DFT results

Calculations on La in place of Zr paired with a vacancy of O at the 180° domain wall on (100) in polar orthorhombic (Pca21) ZrO2 (with the tetragonal pattern reversed and the polar layers in register, charge +1, defect at (0, 0, 0) and (0.25, -0.25, -0.25) of the non-polar parent's cell, 3-fold O site, one defect per 51 Å² of wall, wall moving with oxygen crossing the cation plane) with r2SCAN on r2SCAN+rVV10 geometries (remark: not checked against measurements) yield an energy barrier for moving the defect-free domain wall over the same wall area of 0.071 eV.
With LAK + Boltzmann transport with a constant mean free path, we obtain for Ca2N (No. 166) (r2SCAN structure) (remark: the same calculation in r2SCAN missed its lab check; without dispersion, so weakly bound layers or chains may lie too far apart; so anisotropic that a polycrystal's value can lie far from the mean) an ordinary R_H at 295 K (H ∥ a, low-field limit, negative if electron-like) of -2.37 ×10⁻¹⁰ m³/C, an ordinary weak-field Hall coefficient at 295 K with the field along the c axis (negative for electron-like carriers) of -4.45 ×10⁻¹⁰ m³/C and an ordinary Hall coefficient R_0 in the weak-field limit at 295 K, averaged over directions (negative for electron-like carriers) of -3.06 ×10⁻¹⁰ m³/C.
With RPBE//rev-vdW-DF2, we obtain for loss of one Cl atom from adsorbed Al(CH3)2BrCl to the surface, forming Al(CH3)2Br* and Cl*, on Al-terminated Al3Ti(110) (remark: this method puts whole depositions too far uphill; an adsorbate has partly split) a ΔE_r (each adsorbed species calculated separately) of 0.26 eV.
With PBEsol + non-self-consistent spin-orbit coupling on rescaled r2SCAN geometries, we obtain for a substrate-free layer, 2.34 nm thick, parallel to the (110) plane of Ta (No. 229) (10 atomic layers, 300 K, current along [001]) (remark: not checked against measurements) a ballistic Landauer conductance per width of 51.4 G₀/nm, an area-normalized ballistic conductance of 1.71 ×10¹⁵ S/m², a ballistic conductance per unit area normalised by its bulk value of 0.920 and an electrical conductivity normalized to the bulk value for the same constant relaxation time of 0.816.
With TASK on r2SCAN geometries, we obtain for GaN (P63mc) with Si on 6.25% of the Ga sites (2.7×10²¹ cm⁻³) (periodic array of neutral dopants, at the undoped r2SCAN lattice, no spin-orbit coupling) (remark: not checked against measurements) a Fermi energy measured from the bottom of the conduction band in the dopant-free host with as many added electrons and a uniform neutralizing background of 1.920 eV.
Calculations on a substrate-free layer, 0.84 nm thick, parallel to the (10-10) plane of MoP (No. 187) (6 atomic layers, unlike faces with the top one P-terminated, with 9.7 Cl atoms/nm² adsorbed in an ordered layer on the top face, 300 K, current along [0001]) with RPBE on rescaled r2SCAN geometries (remark: not checked against measurements; the adsorbed atoms are so close that they probably repel and overlap) yield a ballistic Landauer conductance per width of 7.76 G₀/nm, an area-normalized ballistic conductance of 0.711 ×10¹⁵ S/m², a ballistic conductance per unit area normalised by its bulk value of 0.965, an electrical conductivity normalized to the bulk value for the same constant relaxation time of 0.520 and a fraction of the adsorbate-free film's ballistic conductance along the same lattice direction of 0.940.
With ωB97M-V//PBE0-D3(BJ), we obtain for the gas-phase reaction Ru(iPr-amd)2(CO)2 + H2 → RuH(iPr-amd)(CO)2 + HiPr-amd (iPr-amd: N,N'-diisopropylacetamidinato) (remark: not checked against measurements) a ΔH_298K for the reaction of 69.3 kJ mol⁻¹, a ΔG_rxn at 298 K and 1 bar of 34 kJ mol⁻¹, a ΔG_rxn at 500 K and 1 bar of 9 kJ mol⁻¹ and a ΔG_rxn at 700 K and 1 bar of -14 kJ mol⁻¹.
Calculations on EtSH adsorbed on bare θ-TaN(0001), ending in Ta (coverage 1.12 per nm², intact) with r2SCAN+rVV10 (remark: this method missed its lab check; the surface is metastable, as it has a lower form; at best metastable, as a reacted form is lower in r2SCAN+rVV10) yield an adsorbate binding energy E_b (more negative = stronger binding) of -2.46 eV.